DFT results

CaHg$_3$Se$_4$ (space group P-43m, cubic) by HSE06 => theoretical energy gap 0.92 eV